Relaxed structures from a DFT study of Ni substituting for Sc at the Σ3 (112)[1-10] symmetric tilt grain boundary in L12 Al3Sc

They can include metastable forms and reference structures, such as a clean host or a free molecule. Learned potentials proposed many of the starting structures, and made any amorphous part.

A periodic cell (Al180NiSc59), relaxed in r2SCAN with the first 40 atoms held:
240
Lattice="11.5587 7.0782 0 -11.5587 7.0782 0 0 0 25.6101" pbc="T T T"
Sc 0 2.244 0.125
Sc 0 9.322 0.125
Al -7.167 4.613 0.354
Al -4.392 4.613 0.354
Al 4.392 4.613 0.354
Al 7.167 4.613 0.354
Al -1.486 4.699 0.416
Al 1.485 4.699 0.416
Al -1.486 11.777 0.416
Al 1.485 11.777 0.416
Sc -2.957 2.21 0.86
Sc 2.957 2.21 0.86
Al -5.78 9.195 0.866
Al 5.779 9.195 0.866
Sc -2.957 9.288 0.86
Sc 2.957 9.288 0.86
Al -10.169 7.025 1.826
Al -1.39 7.025 1.826
Al 1.39 7.025 1.826
Al 10.169 7.025 1.826
Al -7.186 6.944 1.862
Al -4.374 6.944 1.862
Al 4.373 6.943 1.862
Al 7.185 6.943 1.862
Al -5.78 4.835 23.697
Sc -2.883 4.805 23.654
Sc 2.883 4.805 23.654
Al 5.779 4.835 23.697
Sc -2.883 11.883 23.654
Sc 2.883 11.883 23.654
Al 0 4.733 23.753
Al 0 11.811 23.753
Al -9.997 7.127 24.718
Al -1.562 7.127 24.718
Al 1.562 7.127 24.718
Al 9.997 7.127 24.718
Al -7.208 7.172 24.718
Al -4.351 7.172 24.718
Al 4.351 7.172 24.718
Al 7.208 7.172 24.718
Al 2.901 4.556 2.749
Sc -5.779 4.552 2.781
Al -2.899 4.568 2.753
Sc 0.001 4.605 2.78
Sc 5.781 4.552 2.781
Al -2.9 11.638 2.753
Al 2.9 11.634 2.75
Sc -0.002 11.684 2.786
Al -1.427 2.207 3.422
Al 1.422 2.207 3.421
Al -1.424 9.287 3.429
Al 1.424 9.288 3.423
Al -7.224 9.265 3.478
Al -4.333 9.27 3.488
Al 4.336 9.264 3.479
Al 7.228 9.266 3.481
Sc -8.677 6.945 4.361
Al -5.78 6.947 4.359
Sc 2.885 6.945 4.362
Al 5.783 6.937 4.363
Sc 8.678 6.942 4.374
Sc -2.882 6.962 4.393
Al 0 6.97 4.358
Al -0.001 14.037 4.364
Al -7.227 4.584 5.239
Al -4.328 4.594 5.237
Al -1.446 4.606 5.235
Al 1.445 4.597 5.228
Al 4.335 4.584 5.237
Al 7.23 4.58 5.244
Al -1.448 11.664 5.249
Al 1.44 11.671 5.237
Al -2.88 2.23 5.998
Sc -0.009 2.227 5.986
Al 2.875 2.228 5.991
Sc -5.781 9.287 6.016
Sc -0.006 9.307 6.008
Al 2.886 9.306 5.995
Sc 5.793 9.285 6.002
Al -2.88 9.307 6.058
Al -10.128 6.927 6.886
Al -7.247 6.921 6.867
Al -4.325 6.939 6.889
Al 1.445 6.94 6.872
Al 4.337 6.919 6.869
Al 7.242 6.909 6.885
Al 10.115 6.917 6.906
Al -1.449 6.963 6.916
Al 5.784 4.537 7.777
Al -5.781 4.552 7.762
Sc -2.897 4.595 7.789
Al -0.005 4.58 7.757
Sc 2.899 4.575 7.783
Sc -2.894 11.648 7.807
Al -0.018 11.62 7.808
Sc 2.875 11.644 7.797
Al -1.436 2.198 8.48
Al 1.417 2.204 8.476
Al -7.244 9.259 8.472
Al -4.331 9.273 8.535
Al 1.436 9.28 8.495
Al 4.351 9.258 8.458
Al 7.243 9.255 8.47
Al -1.491 9.289 8.679
Sc -5.805 6.903 9.323
Al -8.673 6.916 9.393
Sc 0.043 6.922 9.39
Al 2.929 6.919 9.384
Sc 5.798 6.893 9.357
Al -2.908 6.999 9.432
Sc -0.014 13.986 9.442
Al 8.663 6.86 9.456
Al -1.517 4.714 10.407
Al 1.486 4.666 10.386
Al 1.505 11.719 10.435
Al -7.182 4.639 10.5
Al 4.371 4.614 10.54
Al -4.344 4.666 10.526
Al 7.215 4.508 10.625
Al -1.586 11.546 10.595
Sc -2.875 2.245 10.841
Sc 2.851 2.244 10.838
Ni -3.357 9.122 10.785
Sc 2.951 9.313 10.832
Al -0.013 2.321 10.936
Al -5.839 9.239 10.868
Al 5.809 9.296 10.883
Al 0.072 9.334 10.954
Al -1.585 7.15 11.825
Al -10.023 7.027 11.922
Al -7.225 6.983 11.913
Al -4.365 7.022 11.889
Al 1.61 7.028 11.904
Al 4.386 6.968 11.926
Al 7.23 6.955 11.92
Al 10.011 7.003 11.935
Sc -0.004 4.876 12.928
Al -1.643 9.601 12.921
Al -4.374 9.636 13.008
Sc 0.029 11.932 13.011
Al -7.172 9.565 13.122
Al 4.418 9.559 13.149
Al -1.479 2.404 13.208
Al 1.474 2.408 13.208
Al 1.548 9.466 13.185
Al 7.188 9.561 13.15
Sc -2.962 4.928 13.605
Al 5.782 4.981 13.612
Sc 2.954 4.879 13.672
Al -5.778 4.969 13.654
Sc -2.951 12.015 13.706
Sc 2.967 11.953 13.664
Al -1.415 7.226 14.524
Al -10.15 7.162 14.633
Al 1.367 7.157 14.611
Al 10.181 7.176 14.64
Al -4.38 7.267 14.602
Al -7.184 7.242 14.653
Al 4.367 7.239 14.661
Al 7.184 7.245 14.664
Al -2.895 9.609 15.435
Al 2.907 2.527 15.538
Al -2.892 2.552 15.535
Sc -5.767 9.631 15.527
Sc -0.018 9.586 15.49
Al 2.904 9.606 15.54
Sc 0.006 2.497 15.575
Sc 5.791 9.616 15.576
Al -4.328 4.918 16.24
Al -1.413 4.921 16.152
Al 1.427 4.886 16.203
Al -1.424 11.962 16.214
Al 1.42 11.959 16.201
Al -7.217 4.899 16.264
Al 4.338 4.898 16.267
Al 7.227 4.901 16.269
Al -5.772 7.229 17.136
Sc -2.883 7.238 17.107
Al -0.007 7.219 17.12
Sc 2.876 7.213 17.145
Al 0.005 0.12 17.151
Sc -8.667 7.212 17.155
Al 5.779 7.217 17.151
Sc 8.677 7.221 17.154
Al -1.443 2.489 18.016
Al 1.448 2.481 18.02
Al -7.22 9.569 18.012
Al -4.331 9.571 17.998
Al -1.441 9.566 17.981
Al 1.436 9.564 17.992
Al 4.332 9.566 18.02
Al 7.229 9.572 18.023
Al 2.881 4.846 18.781
Sc -5.776 4.864 18.787
Al -2.879 4.855 18.765
Sc -0.001 4.851 18.758
Sc 5.782 4.861 18.792
Al -2.879 11.921 18.781
Sc 0.002 11.921 18.774
Al 2.883 11.922 18.782
Al -4.323 7.224 19.642
Al -1.443 7.213 19.648
Al -10.117 7.208 19.668
Al -7.224 7.223 19.652
Al 1.432 7.213 19.655
Al 4.324 7.221 19.654
Al 7.232 7.221 19.657
Al 10.121 7.21 19.666
Al 0.001 2.479 20.547
Al -5.775 9.576 20.537
Al -0.002 9.551 20.532
Al 5.779 9.582 20.549
Sc -2.893 2.484 20.56
Sc 2.895 2.482 20.561
Sc -2.892 9.561 20.553
Sc 2.891 9.562 20.556
Al -7.226 4.872 21.271
Al -4.325 4.876 21.263
Al -1.434 4.852 21.271
Al 1.43 4.85 21.274
Al 4.33 4.87 21.271
Al 7.23 4.868 21.27
Al -1.431 11.922 21.279
Al 1.432 11.924 21.278
Sc -5.777 7.217 22.133
Sc 5.779 7.216 22.134
Sc 0.001 0.105 22.205
Al -8.654 7.209 22.186
Al -2.901 7.21 22.178
Sc -0.001 7.186 22.201
Al 2.902 7.21 22.184
Al 8.656 7.21 22.185
Al -1.494 2.386 23.175
Al 1.492 2.386 23.175
Al -1.494 9.465 23.171
Al 1.493 9.464 23.173
Al -7.201 9.496 23.286
Al -4.359 9.498 23.279
Al 4.359 9.497 23.283
Al 7.199 9.498 23.282

A periodic cell (Al180NiSc59), relaxed in r2SCAN with the first 40 atoms held:
240
Lattice="11.5587 7.0782 0 -11.5587 7.0782 0 0 0 25.6101" pbc="T T T"
Sc 0 2.244 0.125
Sc 0 9.322 0.125
Al -7.167 4.613 0.354
Al -4.392 4.613 0.354
Al 4.392 4.613 0.354
Al 7.167 4.613 0.354
Al -1.486 4.699 0.416
Al 1.485 4.699 0.416
Al -1.486 11.777 0.416
Al 1.485 11.777 0.416
Sc -2.957 2.21 0.86
Sc 2.957 2.21 0.86
Al -5.78 9.195 0.866
Al 5.779 9.195 0.866
Sc -2.957 9.288 0.86
Sc 2.957 9.288 0.86
Al -10.169 7.025 1.826
Al -1.39 7.025 1.826
Al 1.39 7.025 1.826
Al 10.169 7.025 1.826
Al -7.186 6.944 1.862
Al -4.374 6.944 1.862
Al 4.373 6.943 1.862
Al 7.185 6.943 1.862
Al -5.78 4.835 23.697
Sc -2.883 4.805 23.654
Sc 2.883 4.805 23.654
Al 5.779 4.835 23.697
Sc -2.883 11.883 23.654
Sc 2.883 11.883 23.654
Al 0 4.733 23.753
Al 0 11.811 23.753
Al -9.997 7.127 24.718
Al -1.562 7.127 24.718
Al 1.562 7.127 24.718
Al 9.997 7.127 24.718
Al -7.208 7.172 24.718
Al -4.351 7.172 24.718
Al 4.351 7.172 24.718
Al 7.208 7.172 24.718
Al -2.9 4.558 2.747
Al 2.902 4.557 2.746
Al -2.9 11.633 2.746
Al 2.902 11.633 2.746
Sc -5.779 4.55 2.778
Sc 0.001 4.603 2.776
Sc 5.78 4.551 2.777
Sc 0.001 11.679 2.776
Al -1.424 2.204 3.413
Al 1.425 2.205 3.415
Al -1.424 9.281 3.419
Al 1.425 9.283 3.42
Al -7.221 9.263 3.475
Al -4.335 9.263 3.477
Al 4.336 9.262 3.476
Al 7.222 9.264 3.476
Al 0.001 14.037 4.349
Sc -8.671 6.939 4.356
Al -5.777 6.938 4.361
Sc -2.882 6.942 4.364
Sc 2.884 6.941 4.362
Al 5.778 6.939 4.36
Sc 8.673 6.941 4.356
Al 0.001 6.958 4.356
Al -7.223 4.583 5.234
Al -4.332 4.585 5.232
Al -1.442 4.594 5.227
Al 1.446 4.592 5.225
Al 4.335 4.583 5.233
Al 7.227 4.582 5.231
Al -1.445 11.667 5.224
Al 1.448 11.666 5.222
Al -2.884 2.221 5.984
Sc 0.001 2.223 5.973
Al 2.887 2.221 5.984
Sc -5.777 9.285 6.002
Al -2.881 9.299 5.993
Sc 0.001 9.298 5.988
Al 2.883 9.299 5.994
Sc 5.779 9.285 6.003
Al -10.112 6.926 6.863
Al -7.224 6.914 6.867
Al -4.321 6.917 6.873
Al -1.44 6.923 6.882
Al 1.444 6.922 6.881
Al 4.323 6.917 6.873
Al 7.227 6.915 6.867
Al 10.116 6.927 6.862
Al 0.001 11.645 7.75
Al -5.778 4.552 7.761
Sc -2.893 4.565 7.776
Al 0.002 4.568 7.757
Sc 2.898 4.564 7.776
Al 5.781 4.552 7.759
Sc -2.89 11.643 7.776
Sc 2.893 11.642 7.776
Al -1.441 2.185 8.456
Al 1.444 2.185 8.456
Al -7.223 9.255 8.467
Al -4.322 9.255 8.479
Al -1.432 9.272 8.49
Al 1.436 9.272 8.491
Al 4.325 9.255 8.478
Al 7.225 9.256 8.469
Al -8.649 6.903 9.387
Sc -5.759 6.909 9.359
Al -2.88 6.892 9.421
Sc 0.001 6.927 9.401
Al 2.882 6.89 9.423
Sc 5.76 6.908 9.358
Al 8.652 6.904 9.389
Sc 0.001 13.99 9.381
Al -1.507 11.741 10.409
Al 1.511 11.74 10.409
Al -7.193 4.63 10.516
Al -4.328 4.629 10.525
Al -1.438 4.62 10.473
Al 1.443 4.622 10.478
Al 4.333 4.627 10.526
Al 7.197 4.632 10.521
Sc -2.879 2.227 10.828
Sc 2.882 2.225 10.828
Al 0.001 2.237 10.863
Al -5.78 9.288 10.893
Sc -2.878 9.308 10.857
Sc 2.88 9.307 10.858
Al 5.782 9.289 10.891
Al 0.001 9.354 10.967
Al -10.028 7.039 11.901
Al -7.206 6.987 11.917
Al -4.3 6.963 11.937
Al 4.301 6.965 11.938
Al 7.209 6.988 11.916
Al 10.029 7.038 11.901
Al -1.452 6.911 11.979
Al 1.453 6.913 11.979
Sc 0.001 11.921 12.941
Al 1.36 2.646 13.136
Al -1.357 2.65 13.135
Al -7.19 9.603 13.134
Al 7.19 9.603 13.134
Al -1.474 9.429 13.231
Al 1.476 9.429 13.232
Al -4.396 9.555 13.152
Al 4.398 9.554 13.152
Sc -2.906 4.92 13.686
Sc 2.903 4.918 13.686
Al -5.763 4.995 13.652
Al 5.762 4.996 13.65
Sc -2.952 11.97 13.656
Sc 2.952 11.969 13.658
Ni -0.003 5.047 14.072
Al -10.168 7.217 14.597
Al 10.168 7.22 14.594
Al -1.349 7.137 14.681
Al 1.351 7.136 14.682
Al -4.359 7.243 14.675
Al 4.36 7.242 14.675
Al -7.181 7.254 14.652
Al 7.182 7.254 14.651
Al -2.881 2.536 15.502
Al 2.879 2.538 15.504
Sc 0 2.522 15.572
Sc -5.788 9.631 15.567
Al -2.9 9.622 15.553
Sc 0 9.576 15.599
Al 2.899 9.62 15.555
Sc 5.788 9.63 15.568
Al -1.4 4.893 16.235
Al 1.401 4.893 16.235
Al -1.418 11.987 16.192
Al 1.418 11.988 16.193
Al -7.221 4.911 16.268
Al -4.322 4.906 16.277
Al 4.321 4.905 16.277
Al 7.222 4.911 16.267
Al 0 0.138 17.134
Sc -8.679 7.229 17.14
Sc 8.678 7.23 17.139
Al -5.78 7.224 17.151
Sc -2.882 7.225 17.174
Al 0 7.211 17.193
Sc 2.881 7.224 17.176
Al 5.78 7.225 17.153
Al -1.447 2.497 18.014
Al 1.444 2.496 18.016
Al -7.233 9.577 18.019
Al -4.338 9.576 18.031
Al -1.447 9.571 18.037
Al 1.445 9.569 18.039
Al 4.337 9.575 18.031
Al 7.23 9.576 18.02
Sc 0 4.849 18.811
Sc -5.777 4.868 18.799
Al -2.88 4.854 18.799
Al 2.879 4.854 18.799
Sc 5.777 4.867 18.799
Al -2.882 11.932 18.781
Sc 0.001 11.934 18.773
Al 2.881 11.934 18.782
Al -10.119 7.215 19.664
Al -7.233 7.228 19.657
Al -4.331 7.228 19.667
Al -1.44 7.219 19.687
Al 1.439 7.218 19.688
Al 4.33 7.227 19.668
Al 7.233 7.228 19.657
Al 10.118 7.216 19.663
Sc -2.892 2.489 20.565
Al -0.001 2.477 20.552
Sc 2.89 2.489 20.565
Al -5.782 9.583 20.552
Sc -2.897 9.569 20.574
Al -0.001 9.563 20.561
Sc 2.895 9.569 20.575
Al 5.78 9.583 20.552
Al -7.23 4.879 21.273
Al -4.33 4.876 21.275
Al -1.434 4.851 21.291
Al 1.433 4.851 21.291
Al 4.33 4.875 21.276
Al 7.23 4.879 21.271
Al -1.433 11.934 21.279
Al 1.432 11.935 21.278
Sc -5.781 7.22 22.141
Sc 5.782 7.219 22.141
Sc 0 0.109 22.207
Al -8.656 7.213 22.187
Al -2.905 7.214 22.193
Sc 0 7.188 22.22
Al 2.904 7.213 22.194
Al 8.656 7.213 22.187
Al -1.494 2.388 23.179
Al 1.492 2.388 23.178
Al -1.496 9.467 23.184
Al 1.494 9.466 23.184
Al -7.202 9.498 23.29
Al -4.361 9.499 23.293
Al 4.358 9.498 23.294
Al 7.199 9.499 23.289

A periodic cell (Al180NiSc59), relaxed in r2SCAN with the first 40 atoms held:
240
Lattice="11.5587 7.0782 0 -11.5587 7.0782 0 0 0 25.6101" pbc="T T T"
Sc 0 2.244 0.125
Sc 0 9.322 0.125
Al -7.167 4.613 0.354
Al -4.392 4.613 0.354
Al 4.392 4.613 0.354
Al 7.167 4.613 0.354
Al -1.486 4.699 0.416
Al 1.485 4.699 0.416
Al -1.486 11.777 0.416
Al 1.485 11.777 0.416
Sc -2.957 2.21 0.86
Sc 2.957 2.21 0.86
Al -5.78 9.195 0.866
Al 5.779 9.195 0.866
Sc -2.957 9.288 0.86
Sc 2.957 9.288 0.86
Al -10.169 7.025 1.826
Al -1.39 7.025 1.826
Al 1.39 7.025 1.826
Al 10.169 7.025 1.826
Al -7.186 6.944 1.862
Al -4.374 6.944 1.862
Al 4.373 6.943 1.862
Al 7.185 6.943 1.862
Al -5.78 4.835 23.697
Sc -2.883 4.805 23.654
Sc 2.883 4.805 23.654
Al 5.779 4.835 23.697
Sc -2.883 11.883 23.654
Sc 2.883 11.883 23.654
Al 0 4.733 23.753
Al 0 11.811 23.753
Al -9.997 7.127 24.718
Al -1.562 7.127 24.718
Al 1.562 7.127 24.718
Al 9.997 7.127 24.718
Al -7.208 7.172 24.718
Al -4.351 7.172 24.718
Al 4.351 7.172 24.718
Al 7.208 7.172 24.718
Al -2.899 4.571 2.747
Al 2.901 4.57 2.747
Al -2.899 11.653 2.749
Al 2.901 11.653 2.748
Sc -5.779 4.563 2.779
Sc 0.001 4.616 2.783
Sc 5.779 4.563 2.779
Sc 0.001 11.7 2.789
Al -1.422 2.218 3.417
Al 1.423 2.221 3.419
Al -1.423 9.3 3.409
Al 1.423 9.302 3.411
Al -7.224 9.279 3.476
Al -4.336 9.282 3.476
Al 4.337 9.28 3.475
Al 7.226 9.28 3.477
Sc -8.677 6.968 4.371
Al -5.78 6.963 4.358
Sc -2.882 6.967 4.359
Al 0.001 6.985 4.353
Sc 2.884 6.966 4.357
Al 5.781 6.964 4.357
Sc 8.679 6.97 4.372
Al 0.001 14.066 4.366
Al -7.223 4.612 5.231
Al -4.33 4.612 5.231
Al -1.443 4.621 5.229
Al 1.446 4.619 5.228
Al 4.334 4.612 5.231
Al 7.227 4.612 5.229
Al -1.442 11.709 5.236
Al 1.445 11.708 5.236
Al -2.877 2.252 6.007
Sc 0 2.26 5.994
Al 2.879 2.253 6.006
Sc -5.786 9.317 6.009
Al -2.883 9.335 5.989
Sc 0 9.343 5.98
Al 2.885 9.336 5.989
Sc 5.788 9.317 6.009
Al -10.127 6.974 6.909
Al -7.231 6.957 6.868
Al -4.326 6.958 6.86
Al -1.438 6.971 6.868
Al 1.44 6.969 6.867
Al 4.327 6.958 6.86
Al 7.233 6.958 6.869
Al 10.129 6.976 6.91
Al -5.774 4.593 7.756
Sc -2.892 4.614 7.768
Al 0.002 4.615 7.763
Sc 2.896 4.614 7.767
Al 5.776 4.592 7.757
Sc -2.901 11.688 7.764
Al 0.001 11.719 7.774
Sc 2.904 11.687 7.765
Al -1.428 2.256 8.523
Al 1.431 2.256 8.522
Al -7.241 9.302 8.5
Al -4.336 9.302 8.476
Al -1.43 9.328 8.476
Al 1.432 9.329 8.476
Al 4.336 9.302 8.474
Al 7.242 9.302 8.502
Sc -5.769 6.95 9.338
Sc 5.768 6.95 9.338
Al -8.643 6.966 9.382
Al -2.902 6.963 9.375
Sc 0 6.99 9.395
Al 2.903 6.963 9.373
Al 8.644 6.965 9.384
Sc 0.001 14.095 9.552
Al -1.47 11.734 10.348
Al 1.473 11.735 10.349
Al -1.504 4.718 10.381
Al 1.506 4.718 10.379
Al -7.204 4.666 10.49
Al -4.353 4.657 10.488
Al 4.357 4.655 10.485
Al 7.208 4.668 10.492
Sc -2.886 9.348 10.845
Sc 2.888 9.348 10.845
Sc -2.858 2.268 10.919
Sc 2.861 2.268 10.917
Al -5.785 9.331 10.904
Al 5.786 9.331 10.904
Al 0 9.411 10.95
Al 0.001 2.49 10.969
Al -9.734 6.839 11.912
Al 9.732 6.834 11.911
Al -7.11 6.979 11.947
Al -4.327 6.988 11.908
Al 4.328 6.988 11.91
Al 7.109 6.977 11.946
Al -1.555 7.065 11.902
Al 1.556 7.067 11.902
Ni -0.002 0.912 12.769
Sc 0.002 4.942 12.918
Sc 0.001 11.99 12.943
Al -7.16 9.529 13.198
Al -4.383 9.518 13.161
Al -1.475 9.474 13.222
Al 1.477 9.474 13.223
Al 4.385 9.518 13.16
Al 7.161 9.529 13.198
Al -1.47 2.567 13.449
Al 1.473 2.566 13.448
Sc -2.978 4.888 13.643
Sc 2.98 4.887 13.643
Al -5.773 4.949 13.674
Al 5.775 4.947 13.675
Sc -2.997 11.904 13.696
Sc 2.997 11.904 13.695
Al -1.386 7.117 14.629
Al 1.389 7.115 14.629
Al -10.151 7.169 14.615
Al 10.148 7.172 14.617
Al -7.175 7.212 14.679
Al -4.359 7.208 14.668
Al 4.363 7.206 14.667
Al 7.177 7.212 14.68
Al -2.937 2.471 15.592
Al 2.935 2.472 15.591
Sc 0 9.536 15.588
Sc -5.741 9.587 15.594
Al -2.882 9.571 15.56
Al 2.882 9.572 15.56
Sc 5.743 9.588 15.594
Al -1.37 4.732 16.111
Al 1.373 4.731 16.111
Al -1.406 11.955 16.194
Al 1.407 11.956 16.194
Al -7.23 4.868 16.292
Al -4.326 4.859 16.267
Al 4.327 4.857 16.269
Al 7.23 4.867 16.291
Al -0.001 0.153 17.083
Al 0.001 7.133 17.126
Sc -8.673 7.17 17.159
Al -5.77 7.186 17.165
Sc -2.874 7.168 17.154
Sc 2.875 7.166 17.154
Al 5.772 7.186 17.165
Sc 8.672 7.171 17.157
Al -1.408 2.448 17.932
Al 1.407 2.449 17.933
Al -7.226 9.526 18.034
Al -4.323 9.533 18.043
Al -1.439 9.524 18.027
Al 1.439 9.522 18.029
Al 4.324 9.533 18.042
Al 7.225 9.526 18.036
Sc -5.766 4.827 18.796
Al -2.866 4.794 18.773
Sc 0.001 4.81 18.754
Al 2.867 4.796 18.771
Sc 5.768 4.827 18.795
Al -2.877 11.893 18.789
Sc 0.001 11.897 18.778
Al 2.878 11.895 18.789
Al -10.123 7.197 19.642
Al 10.122 7.197 19.644
Al -7.229 7.196 19.663
Al -4.321 7.193 19.662
Al -1.434 7.175 19.657
Al 1.434 7.172 19.657
Al 4.322 7.192 19.662
Al 7.23 7.199 19.662
Al -0.001 2.463 20.508
Sc -2.896 2.464 20.568
Sc 2.894 2.463 20.567
Sc -2.887 9.541 20.569
Al -0.001 9.535 20.55
Sc 2.885 9.539 20.568
Al -5.775 9.559 20.556
Al 5.774 9.56 20.557
Al -1.431 4.824 21.275
Al 1.431 4.825 21.273
Al -7.229 4.853 21.275
Al -4.327 4.854 21.273
Al 4.328 4.854 21.274
Al 7.231 4.854 21.273
Al -1.432 11.913 21.281
Al 1.432 11.914 21.28
Sc -5.779 7.205 22.142
Sc 5.78 7.205 22.142
Sc 0 0.104 22.183
Al -8.658 7.2 22.186
Al -2.902 7.198 22.187
Sc 0 7.169 22.201
Al 2.902 7.197 22.186
Al 8.658 7.201 22.185
Al -1.491 2.384 23.169
Al 1.489 2.384 23.168
Al -1.491 9.46 23.173
Al 1.49 9.46 23.173
Al -7.201 9.494 23.28
Al -4.359 9.494 23.281
Al 4.357 9.492 23.28
Al 7.199 9.494 23.28
